low-density amorphous structure of InGaZnO4 at 5.53 grams per cubic centimetre, O atom (bonded to 2 In and 1 Zn; 3.37 Å from the defect) at an O vacancy holding one H (charge -1; as H on metal; the missing O was bonded to 1 In, 1 Ga and 2 Zn; nearest metals Zn at 1.9 Å, Ga at 1.9 Å, In at 2.3 Å, Zn at 2.4 Å and Ga at 3.5 Å); LAK on r²SCAN geometries (remark: such values missed their lab check; a learned potential made the glass; it may ionize in a larger cell; metals trap two of the electrons, and in HSE06 such forms are almost never as stable as charge +1); ¹⁷O QCC (C_Q) 4.65 MHz
non-crystalline In–Ga–Zn oxide with [In]:[Ga]:[Zn] = 2:1:1, O atom (bonded to 1 In and 2 Ga at 1.82 to 2.16 Å), melt-quench model no. 7, without defects; HSE06 on r²SCAN geometries (remark: such values missed their lab check; a learned potential made the glass); ¹⁷O QCC (C_Q) 5.77 MHz
amorphous In-Ga-Zn oxide (In:Ga:Zn = 10:1:1), O atom (bonded to 3 In and 1 Zn; 2.88 Å from the defect) at an O vacancy holding one H (charge -1; as H on metal; the missing O was bonded to 3 In; nearest metals Ga at 1.6 Å, In at 2.1 Å, In at 2.1 Å, In at 2.2 Å and In at 3.9 Å); HSE06 on r²SCAN geometries (remark: such values missed their lab check; a learned potential made the glass; it may ionize in a larger cell; metals trap two of the electrons, and in HSE06 such forms are almost never as stable as charge +1); ¹⁷O QCC (C_Q) 2.89 MHz
amorphous In-Ga-Zn oxide (In:Ga:Zn = 3:1:2), O atom (bonded to 1 In, 1 Ga and 1 Zn; 2.93 Å from the defect) at an O vacancy holding one H (charge -1; as H on metal; the missing O was bonded to 3 In; nearest metals In at 1.5 Å, In at 2.2 Å, Ga at 2.5 Å, In at 2.7 Å and In at 3.5 Å); r2SCAN (remark: such values missed their lab check; a learned potential made the glass; it may ionize in a larger cell; metals trap two of the electrons, and in HSE06 such forms are almost never as stable as charge +1; includes a lasting rearrangement of the glass; the sign means little, as η is near 1); ¹⁷O QCC (C_Q) -3.57 MHz; η (EFG) 0.92
Ga-Zn-O in the amorphous phase (Ga:Zn at. ratio 1:2), O atom (bonded to 3 Ga and 1 Zn; 2.57 Å from the defect) at an O vacancy (charge 0; the missing O was bonded to 2 Ga and 1 Zn; nearest metals Ga at 1.5 Å, Ga at 1.6 Å, Zn at 2.0 Å, Zn at 2.7 Å and Zn at 3.6 Å); HSE06 on r²SCAN geometries (remark: such values missed their lab check; a learned potential made the glass); ¹⁷O QCC (C_Q) -3.08 MHz
Ga-Zn-O in the amorphous phase (Ga:Zn at. ratio 1:5), O atom (bonded to 4 Zn; 3.35 Å from the defect) at an O vacancy (charge +2; the missing O was bonded to 1 Ga and 2 Zn; nearest metals Zn at 2.3 Å, Zn at 2.6 Å, Zn at 2.7 Å, Zn at 2.7 Å and Ga at 3.1 Å); LAK on r²SCAN geometries (remark: such values missed their lab check; a learned potential made the glass; includes a lasting rearrangement of the glass); ¹⁷O QCC (C_Q) 2.38 MHz
amorphous In-Ga-Zn oxide (In:Ga:Zn = 3:1:1), O atom (bonded to 1 In, 1 Ga and 1 Zn; 3.04 Å from the defect) at an O vacancy holding one H (charge +1; as H on metal; the missing O was bonded to 2 In and 2 Zn; nearest metals Zn at 1.8 Å, In at 2.2 Å, Zn at 2.6 Å, In at 3.1 Å and Ga at 3.1 Å); HSE06 on r²SCAN geometries (remark: such values missed their lab check; a learned potential made the glass); ¹⁷O QCC (C_Q) 5.29 MHz
non-crystalline In–Ga–Zn oxide with [In]:[Ga]:[Zn] = 4:2:3, O atom (bonded to 2 In and 1 Ga at 1.79 to 2.17 Å), melt-quench model no. 5, without defects; HSE06 on r²SCAN geometries (remark: such values missed their lab check; a learned potential made the glass); ¹⁷O QCC (C_Q) 5.72 MHz
amorphous In-Zn oxide (In:Zn = 5:1), O atom (bonded to 4 In; 3.64 Å from the defect) at interstitial H (charge -1; as a hydroxyl; nearest metals In at 2.4 Å, In at 2.6 Å, In at 2.6 Å, In at 2.9 Å and In at 3.0 Å); LAK on r²SCAN geometries (remark: such values missed their lab check; a learned potential made the glass; it may ionize in a larger cell; metals trap two of the electrons, and in HSE06 such forms are almost never as stable as charge +1; includes a lasting rearrangement of the glass; the sign means little, as η is near 1); ¹⁷O QCC (C_Q) 2.34 MHz
In-Ga-O in the amorphous phase (In:Ga at. ratio 1:1), O atom (bonded to 2 In and 1 Ga at 1.84 to 2.10 Å), melt-quench model no. 3, without defects; LAK on r²SCAN geometries (remark: such values missed their lab check; a learned potential made the glass); ¹⁷O QCC (C_Q) 4.96 MHz
non-crystalline In–Ga–Zn oxide with [In]:[Ga]:[Zn] = 2:1:2, O atom (bonded to 2 In and 2 Zn; 3.37 Å from the defect) at interstitial H (charge -1; as H on metal; nearest metals Zn at 1.6 Å, Ga at 1.8 Å, In at 3.0 Å, Zn at 3.5 Å and In at 3.5 Å); HSE06 on r²SCAN geometries (remark: such values missed their lab check; a learned potential made the glass; usually not the lowest form at this charge; includes a lasting rearrangement of the glass); ¹⁷O QCC (C_Q) 2.01 MHz
amorphous In-Ga oxide (In:Ga = 2:1), O atom (bonded to 3 In and 1 Ga; 3.97 Å from the defect) at interstitial H (charge -1; as a hydroxyl; nearest metals In at 2.4 Å, In at 2.5 Å, In at 2.6 Å, Ga at 2.8 Å and In at 3.1 Å); HSE06 on r²SCAN geometries (remark: such values missed their lab check; a learned potential made the glass; the structure isn't a minimum in HSE06; it may ionize in a larger cell; metals trap two of the electrons, and in HSE06 such forms are almost never as stable as charge +1); ¹⁷O QCC (C_Q) -2.21 MHz
amorphous In-Zn oxide (In:Zn = 1:3), O atom (bonded to 4 Zn; 2.69 Å from the defect) at an O vacancy holding one H (charge +1; as H on metal; the missing O was bonded to 1 In and 3 Zn; nearest metals Zn at 1.7 Å, In at 2.1 Å, Zn at 2.2 Å, Zn at 2.5 Å and Zn at 3.1 Å); r2SCAN (remark: such values missed their lab check; a learned potential made the glass); ¹⁷O QCC (C_Q) 1.46 MHz; η (EFG) 0.32
In-Ga-O in the amorphous phase (In:Ga at. ratio 3:1), O atom (bonded to 3 In; to 3 In and 1 Ga without the defect; 2.68 Å from the defect) at an O vacancy (charge +2; the missing O was bonded to 4 In; nearest metals In at 2.4 Å, In at 2.5 Å, In at 2.6 Å, In at 3.1 Å and In at 3.2 Å); LAK on r²SCAN geometries (remark: such values missed their lab check; a learned potential made the glass; includes a lasting rearrangement of the glass); ¹⁷O QCC (C_Q) 3.03 MHz
non-crystalline In–Ga–Zn oxide with [In]:[Ga]:[Zn] = 3:2:1, O atom (neighbours Ga at 1.89 Å (which has 3 O), Zn at 1.93 Å (4 O), In at 2.11 Å (5 O); 3.18 Å from the defect) at an O vacancy (charge 0; the missing O was bonded to 2 In, 1 Ga and 1 Zn; nearest metals Zn at 1.7 Å, Ga at 1.7 Å, In at 2.6 Å, In at 3.0 Å and In at 3.7 Å); LAK on r²SCAN geometries (remark: such values missed their lab check; a learned potential made the glass); ¹⁷O QCC (C_Q) 5.13 MHz; η (EFG) 0.73
non-crystalline In–Ga–Zn oxide with [In]:[Ga]:[Zn] = 1:1:4, O atom (bonded to 1 In, 1 Ga and 2 Zn; to 1 In, 1 Ga and 1 Zn without the defect; 2.77 Å from the defect) at an O vacancy holding two H (charge +2; as one H on metal and a hydroxyl; the missing O was bonded to 1 In and 3 Zn; nearest metals Zn at 1.9 Å, Zn at 2.0 Å, Zn at 2.4 Å, In at 2.6 Å and Ga at 3.1 Å); HSE06 on r²SCAN geometries (remark: such values missed their lab check; a learned potential made the glass); ¹⁷O QCC (C_Q) -2.79 MHz